Simulation summary

Q: What does LDA give for a neutral Ca vacancy in Ca2CdI6 [P-31m] (27-atom cell)?
A: The net spin moment of the cell is 2 μB and the largest spin moment on one atom is 0.419 μB.

Task: estimate the TM result for Re$_{Zn}$ in zinc-blende ZnS [F$\bar{4}$3m] (12.5% Re doping).
Answer: net spin moment of the cell 0.984 μB and largest spin moment on one atom 0.555 μB

Task: estimate the r2SCAN+rVV10 result for a neutral N vacancy (next to 3 Si) in GeSi5N8 [I-4] (28-atom cell).
Answer: net spin moment of the cell 1 μB and largest spin moment on one atom 0.217 μB

Task: estimate the r²SCAN result for Ta substituting for Lu in Lu2Si2O7 [C2/m] (1 in 6).
Answer: net spin moment of the cell 2 μB

Q: What does GGA-PBEsol give for Si$_{Sb}$ in MnFrSb [P4/nmm] (sublattice concentration 1/8) (remark: doubtful: the moment doesn't fit the electron count, so bands are partly filled on this k-mesh)?
A: The net spin moment of the cell is 0.744 μB and the largest spin moment on one atom is 3.815 μB.

Task: estimate the r2SCAN0 result for Ge$_{B}$ in magnesium boron nitride [P6$_{3}$/mmc] (25% Ge doping).
Answer: net spin moment of the cell 1 μB and largest spin moment on one atom 0.221 μB

Q: What does r²SCAN give for neutral Vac$_{Cl}$ in InLiFr$_{2}$Cl$_{6}$ [Fm$\bar{3}$m] (30 atoms per supercell)?
A: The net spin moment of the cell is 1 μB and the largest spin moment on one atom is 0.294 μB.

Q: What does mBJ give for Cd substituting for Al in LiAlO2 [I41/amd] (1 in 10)?
A: The net spin moment of the cell is 1 μB and the largest spin moment on one atom is 0.297 μB.

Q: What does r²SCAN give for Hg$_{Cu}$ in 2H beta-CuCNS (sublattice concentration 1/8) (remark: doubtful)?
A: The net spin moment of the cell is 0.125 μB and the largest spin moment on one atom is 0.027 μB.

Q: What does r2SCAN+D3(BJ) give for Ti$_{Y}$ in 3R-CuYO$_{2}$ (sublattice concentration 1/7)?
A: The net spin moment of the cell is 1 μB.

Q: What does WC give for B$_{C}$ in magnesium cyanamide [P6$_{3}$/mmc] (25% B doping) (remark: doubtful)?
A: The net spin moment of the cell is 0.307 μB and the largest spin moment on one atom is 0.075 μB.

Task: estimate the r2SCAN+D3(BJ) result for Te substituting for I (site 1 of 2) in Na2SrSnI6 [R3] (1 in 18).
Answer: net spin moment of the cell 1 μB and largest spin moment on one atom 0.298 μB

Q: What does revTPSS give for neutral Vac$_{Sc}$ (site 2 of 2) in Al$_{3}$Ga$_{2}$Sc$_{3}$P$_{8}$ [Cmm2] (32 atoms per supercell) (remark: doubtful: the cell, or its vacuum, may be too small for this result)?
A: The net spin moment of the cell is 0.999 μB and the largest spin moment on one atom is 0.194 μB.

Task: estimate the r2SCAN+D3(BJ) result for Zn$_{Al}$ (site 1 of 3) in ordered In$_{0.125}$Ga$_{0.5}$Al$_{0.375}$Se [P3m1] (sublattice concentration 1/12) (remark: doubtful: the moment doesn't fit the electron count, so bands are partly filled on this k-mesh).
Answer: net spin moment of the cell 0.556 μB and largest spin moment on one atom 0.039 μB

Q: What does GGA-PBEsol give for neutral Al$_{Sb}$ in ordered AlP$_{0.5}$As$_{0.25}$Sb$_{0.25}$ [Amm2] (32 atoms per supercell) (remark: doubtful)?
A: The net spin moment of the cell is 0.147 μB and the largest spin moment on one atom is 0.029 μB.

Task: estimate the LDA result for I$_{Se}$ (next to 1 As and 1 Se) in arsenic pentaselenide [Fdd2] (sublattice concentration 1/20) (remark: doubtful).
Answer: net spin moment of the cell 0.500 μB and largest spin moment on one atom 0.223 μB